At the AMSET without the carriers' screening of phonons (r2SCAN's bands fitted to HSE06's, with spin-orbit coupling) level, ordered Hg$_{0.5}$Cd$_{0.5}$Te [#115] shows an AMSET electron drift mobility at T = 600 K of 530 cm²/Vs, an AMSET-calculated power factor (PF) at 600 K, maximised over electron concentration of 3.5 μW/(cm K²), a S (AMSET, n$_{e}$ = 10¹⁹ cm⁻³, T = 600 K) of -80 uV/K, a ZT at optimal n-type doping (T = 600 K, assumed κ$_{L}$) of 0.18, an electron mobility μ$_{e}$ at 600 K along the second-highest-mobility axis (AMSET) of 537 cm²/Vs and a 1/τ$_{POP}$ (electrons, pure crystal, 600 K) of 50.1 per ps.
According to AMSET without the carriers' screening of phonons (r2SCAN's bands fitted to HSE06's, with spin-orbit coupling), AgMg$_{2}$InSe$_{4}$ [#8] has an AMSET electron drift mobility at T = 600 K of 79 cm²/Vs, an AMSET-calculated power factor (PF) at 600 K, maximised over electron concentration of 3.4 μW/(cm K²), a S (AMSET, n$_{e}$ = 10¹⁹ cm⁻³, T = 600 K) of -179 uV/K, a ZT at optimal n-type doping (T = 600 K, assumed κ$_{L}$) of 0.17, an electron mobility μ$_{e}$ at 600 K along the second-highest-mobility axis (AMSET) of 80 cm²/Vs and a 1/τ$_{POP}$ (electrons, pure crystal, 600 K) of 113.3 per ps.
According to AMSET without the carriers' screening of phonons (r2SCAN's bands fitted to HSE06's, with spin-orbit coupling), SrGeSe2 [P21/c] (temperature: 600, bands: hse06, carriers: electrons, doping: 19) has an AMSET electron drift mobility at T = 600 K of 9 cm²/Vs, an electron mobility μ$_{e}$ at 600 K along the second-highest-mobility axis (AMSET) of 7 cm²/Vs, a relative contribution of polar optical phonons to electron scattering in the pure crystal at 600 K of 94 %, a 1/τ$_{POP}$ (electrons, pure crystal, 600 K) of 265.3 per ps, an electron mobility at n = 10¹⁹ cm⁻³ and 600 K (AMSET) of 9 cm²/Vs and an electrical conductivity at an electron concentration of 10¹⁹ cm⁻³ and 600 K (AMSET) of 14 S/cm.
According to AMSET without the carriers' screening of phonons (r2SCAN's bands fitted to HSE06's, with spin-orbit coupling), Ca5In2Sb6 [Pbam] has an AMSET electron drift mobility at T = 600 K of 41 cm²/Vs, an AMSET-calculated power factor (PF) at 600 K, maximised over electron concentration of 10.6 μW/(cm K²), a S (AMSET, n$_{e}$ = 10¹⁹ cm⁻³, T = 600 K) of -340 uV/K, a ZT at optimal n-type doping (T = 600 K, assumed κ$_{L}$) of 0.52, an electron mobility μ$_{e}$ at 600 K along the second-highest-mobility axis (AMSET) of 45 cm²/Vs and a 1/τ$_{POP}$ (electrons, pure crystal, 600 K) of 89.4 per ps.
According to AMSET without the carriers' screening of phonons (r2SCAN's bands fitted to HSE06's, with spin-orbit coupling), Cu$_{2}$MgGeTe$_{4}$ [#121] has an AMSET electron drift mobility at T = 600 K of 152 cm²/Vs, a S (AMSET, n$_{e}$ = 10¹⁹ cm⁻³, T = 600 K) of -308 uV/K, an electron mobility μ$_{e}$ at 600 K along the second-highest-mobility axis (AMSET) of 165 cm²/Vs, a 1/τ$_{POP}$ (electrons, pure crystal, 600 K) of 22.8 per ps, a relative contribution of polar optical phonons to electron scattering in the pure crystal at 600 K of 78 % and an n-type power factor anisotropy at 600 K (AMSET, best-axis peak over worst-axis value at the same doping) of 1.9.
At the AMSET without the carriers' screening of phonons (r2SCAN's bands fitted to HSE06's, with spin-orbit coupling) level, AgCuCdSiSe4 [I-4] (temperature: 600, bands: hse06, carriers: electrons, doping: 19) shows an AMSET electron drift mobility at T = 600 K of 178 cm²/Vs, an electron mobility μ$_{e}$ at 600 K along the second-highest-mobility axis (AMSET) of 172 cm²/Vs, a relative contribution of polar optical phonons to electron scattering in the pure crystal at 600 K of 94 %, a 1/τ$_{POP}$ (electrons, pure crystal, 600 K) of 58.3 per ps, an electron mobility at n = 10¹⁹ cm⁻³ and 600 K (AMSET) of 131 cm²/Vs and an electrical conductivity at an electron concentration of 10¹⁹ cm⁻³ and 600 K (AMSET) of 209 S/cm.
According to AMSET without the carriers' screening of phonons (r2SCAN's bands fitted to HSE06's, with spin-orbit coupling), MgAs$_{2}$ [#98] has an AMSET electron drift mobility at T = 600 K of 180 cm²/Vs, an AMSET-calculated power factor (PF) at 600 K, maximised over electron concentration of 7.5 μW/(cm K²), a S (AMSET, n$_{e}$ = 10¹⁹ cm⁻³, T = 600 K) of -185 uV/K, a ZT at optimal n-type doping (T = 600 K, assumed κ$_{L}$) of 0.35, an electron mobility μ$_{e}$ at 600 K along the second-highest-mobility axis (AMSET) of 144 cm²/Vs and a 1/τ$_{POP}$ (electrons, pure crystal, 600 K) of 49.5 per ps.
At the AMSET without the carriers' screening of phonons (r2SCAN's bands fitted to HSE06's, with spin-orbit coupling) level, Cd$_{2}$ZnTe$_{2}$S [#36] shows an AMSET electron drift mobility at T = 600 K of 156 cm²/Vs, an AMSET-calculated power factor (PF) at 600 K, maximised over electron concentration of 4.7 μW/(cm K²), a S (AMSET, n$_{e}$ = 10¹⁹ cm⁻³, T = 600 K) of -153 uV/K, a ZT at optimal n-type doping (T = 600 K, assumed κ$_{L}$) of 0.23, an electron mobility μ$_{e}$ at 600 K along the second-highest-mobility axis (AMSET) of 153 cm²/Vs and a 1/τ$_{POP}$ (electrons, pure crystal, 600 K) of 75.3 per ps.